DFT results

According to LAK, P_N (site 1 of 3) in Mg2LaTaN4 (space group Pmn2_1, orthorhombic) (site fraction 1/16) (remark: doubtful: it includes the strain energy of another functional's geometry) has a ΔE_sub of 1.17 eV.

At the BEEF-vdW level, Bi substituting for Nb (site 2 of 2) in monoclinic Nb6C5 (space group C2/m) (1 in 18) (remark: doubtful: it includes the strain energy of another functional's geometry) shows a ΔE_sub of 6.74 eV.

At the r²SCAN level, Zn_Ge in Mo4GaGeC2 (space group P-6m2, hexagonal) (site fraction 1/4) shows a ΔE_sub of 0.00 eV.

At the HSE level, Ti_Nb in Nb2PdSi2 (space group P4/mbm, tetragonal) (site fraction 1/12) shows a ΔE_sub of -0.45 eV.

According to optB88-vdW, Zn_In in Pd7In (space group Fm-3m, cubic) (site fraction 1/4) (remark: doubtful: it includes the strain energy of another functional's geometry) has a ΔE_sub of 0.38 eV.

At the SevenNet-l3i5 (machine-learned potential) level, Au_Hg in Cs2HgSnTe4 (space group I-42m, tetragonal) (site fraction 1/4) shows a ΔE_sub of 0.27 eV.

At the GGA-PBEsol level, Ag_Al (site 1 of 2) in D022 tantalum trialuminide (space group I4/mmm, tetragonal) (site fraction 1/27) shows a ΔE_sub of 1.06 eV.

At the WC level, Zr_Ba in tetragonal barium peroxide (site fraction 1/16) (remark: doubtful: it includes the strain energy of another functional's geometry) shows a ΔE_sub of -1.68 eV.

At the PET-MAD-S 1.6 (machine-learned potential) level, Pb_Si (4-fold site) in La2Au4GaSi3 (space group P-4m2, tetragonal) (site fraction 1/12) shows a ΔE_sub of 0.76 eV.

At the SevenNet-l3i5 (machine-learned potential) level, As_S (site 3 of 3) in Sn4S3Se3Te2 (space group Pm, monoclinic) (site fraction 1/6) (remark: doubtful: it includes the strain energy of another functional's geometry) shows a ΔE_sub of 0.95 eV.

At the LAK level, Sb substituting for Se in Ag3AuSe2 (space group I4132) (1 in 8) (remark: doubtful: it includes the strain energy of another functional's geometry) shows a ΔE_sub of 1.16 eV.

According to MACE-MPA-0 (machine-learned potential), Ta_V in 1T-vanadium disulfide (space group P-3m1, trigonal) (site fraction 1/9) (remark: doubtful: it includes the strain energy of another functional's geometry) has a ΔE_sub of -0.65 eV.

According to PET-MAD-S 1.6 (machine-learned potential), La_Y (next to 8 Mg and 6 Y) in SrMg5Y4 (space group P4/mmm, tetragonal) (site fraction 1/16) has a ΔE_sub of 0.00 eV.

At the HSE level, In_Zn in Cd3ZnS3Se (space group Cm, monoclinic) (site fraction 1/4) shows a ΔE_sub of 1.38 eV.

According to r²SCAN, Al_Pt (next to 3 Pt and 3 Te) in mitrofanovite Pt3Te4 (site fraction 1/12) has a ΔE_sub of 0.46 eV.

According to HSE, Fe_Ir in ZrIrP (space group P31m, trigonal) (site fraction 1/9) (remark: doubtful) has a ΔE_sub of 0.49 eV.

According to SCAN, Pd_Nb in 2H-niobium disulfide (site fraction 1/8) (remark: doubtful: it includes the strain energy of another functional's geometry) has a ΔE_sub of 2.98 eV.

According to PET-OMat-S+D3(BJ) (machine-learned potential), Ga_Mg (site 3 of 3) in Mg5Zn3O8 (space group P2/m, monoclinic) (site fraction 1/10) has a ΔE_sub of 4.17 eV.

According to r2SCAN+SOC, Ag substituting for Ti in TiMo4 (space group R-3m) (1 in 7) (remark: doubtful: it includes the strain energy of another functional's geometry) has a ΔE_sub of 2.75 eV.

According to HSE, Co substituting for Pd in ZrRhPdAu (space group Pmmm) (1 in 8) (remark: doubtful: it includes the strain energy of another functional's geometry) has a ΔE_sub of 1.55 eV.

At the DFT-LDA level, Ge_Si in CaFe2Si2 (space group I4/mmm, tetragonal) (site fraction 1/10) (remark: doubtful: it includes the strain energy of another functional's geometry) shows a ΔE_sub of 0.33 eV.

According to HSE, Cu_Pd in Ca5Pd2Ge (space group Fmmm, orthorhombic) (site fraction 1/8) has a ΔE_sub of 1.50 eV.

At the SG4 level, Ge_Cu in stannite Cu2ZnSiTe4 (site fraction 1/10) (remark: doubtful: it includes the strain energy of another functional's geometry) shows a ΔE_sub of 1.72 eV.

At the r²SCAN level, Sr_Rb in Cs2RbAlCl6 (space group Fm-3m, cubic) (site fraction 1/4) shows a ΔE_sub of 1.12 eV.